Calculated properties

trigonal Ir₃Si₂ in P-3m1, no. 164 was studied in DFT (PBEsol), where its V/N equals 14 Å3/atom.